Simulation summary

HNMe2 adsorbed on amorphous InGaZnO4 with 6.9 OH per nm², molecular adsorption, coverage 0.86 nm⁻² by HSE06-D3//r2SCAN+rVV10 (remark: not checked against measurements; one small patch, and a learned potential made the glass; the surface is metastable, as it has a lower form) → adsorption energy (negative if bound) -1.11 eV